DFT results

Calculations on interstitial fluorine in the asymmetric Σ75 52.2° grain boundary (3 -4 0)/(2 -11 10) of body-centred cubic molybdenum (rank 3 among 129 sites, lowest MLIP energy first, solute density 0.67 nm⁻²) with RPBE (remark: not checked against measurements) yield a segregation energy from its most stable site in bulk Mo (negative if bound) of -2.57 eV.